Computed values

Ti8Ge2Sb (C2/m) | r²SCAN | C11 171 GPa | C12 98.9 GPa | C13 58.0 GPa | C22 179 GPa | C23 100 GPa | C33 239 GPa
Hf2Ni3CuAl2 (P3m1) | r²SCAN | C11 290 GPa | C12 109 GPa | C13 96.0 GPa | C33 283 GPa | C44 79.1 GPa | C14 1.7 GPa
LaPt6B2 (P6/mmm) | r²SCAN | C11 275 GPa | C12 152 GPa | C13 106 GPa | C33 374 GPa | C44 23.2 GPa
CoTi(SO4)3 (Cc) | r²SCAN+U | C44 58.1 GPa | C55 58.9 GPa | C66 31.5 GPa | C15 13.2 GPa | C25 -11.7 GPa | C35 -4.8 GPa
niobium monoboride (Pnma) | r²SCAN | C11 519 GPa | C12 161 GPa | C13 141 GPa | C22 546 GPa | C23 131 GPa | C33 526 GPa
NaCuO (I4/mmm) | r²SCAN | C11 98.0 GPa | C12 49.9 GPa | C13 23.5 GPa | C33 88.4 GPa | C44 15.9 GPa | C66 37.7 GPa
alpha-gallium telluride | r²SCAN+rVV10 | C46 9.0 GPa
Ca3Ag4Si2 (C2/m) | r²SCAN | C11 89.4 GPa | C12 45.1 GPa | C13 35.0 GPa | C22 117 GPa | C23 47.1 GPa | C33 87.7 GPa
Ba2LaGaSe5 (P-1) | r²SCAN+rVV10 | C11 54.1 GPa | C12 24.6 GPa | C13 23.3 GPa | C22 72.9 GPa | C23 22.6 GPa | C33 60.8 GPa
C3H7O8Yb (P-1) | r²SCAN+rVV10 | C44 8.6 GPa | C55 13.0 GPa | C66 5.1 GPa | C14 -7.8 GPa | C15 -11.5 GPa | C16 1.1 GPa
cobalt hydroxybromide (C2/m) | r²SCAN+U | C44 16.9 GPa | C55 23.4 GPa | C66 40.2 GPa | C15 0.9 GPa | C25 5.2 GPa | C35 -12.5 GPa
Ti3VC4 (Cmmm) | r²SCAN | C44 200 GPa | C55 216 GPa | C66 201 GPa
Zr6N5 (C2/m) | r²SCAN | C44 128 GPa | C55 145 GPa | C66 121 GPa | C15 -16.3 GPa | C25 16.5 GPa | C35 3.1 GPa
ordered CoSb0.25As0.75 (Pm) | r²SCAN | C44 53.6 GPa | C55 79.3 GPa | C66 99.8 GPa | C15 0.3 GPa | C25 -4.5 GPa | C35 -2.2 GPa
KNd2NbO6 (C2/m) | r²SCAN | C11 214 GPa | C12 52.2 GPa | C13 67.8 GPa | C22 229 GPa | C23 64.7 GPa | C33 171 GPa
Y2ScPtGa3Ge2 (Amm2) | r²SCAN | C44 15.2 GPa | C55 57.2 GPa | C66 82.7 GPa
Sr3In5 (Cmcm) | r²SCAN | C44 25.3 GPa | C55 31.5 GPa | C66 24.7 GPa
C22H16F6O2S2 (P-1) | r²SCAN+rVV10 | C44 5.3 GPa | C55 8.5 GPa | C66 5.7 GPa | C14 2.1 GPa | C15 -1.1 GPa | C16 -3.0 GPa
LaMg3As3 (P63/mmc) | r²SCAN+rVV10 | C11 115 GPa | C12 42.9 GPa | C13 29.3 GPa | C33 101 GPa | C44 31.1 GPa
Ba2GaBiSb (Pmmn) | r²SCAN+rVV10 | C44 18.4 GPa | C55 12.4 GPa | C66 14.0 GPa
Y3Mg3Rh2Ga (P-62m) | r²SCAN | C11 101 GPa | C12 51.9 GPa | C13 72.0 GPa | C33 95.8 GPa | C44 41.4 GPa
YSc3S6 (P21/m) | r²SCAN | C46 -1.6 GPa
HoCoSi2 (Cmcm) | r²SCAN | C11 204 GPa | C12 92.7 GPa | C13 71.3 GPa | C22 233 GPa | C23 119 GPa | C33 238 GPa
Sr3In2Ge (Cmcm) | r²SCAN | C11 52.3 GPa | C12 18.6 GPa | C13 21.4 GPa | C22 61.8 GPa | C23 16.4 GPa | C33 72.9 GPa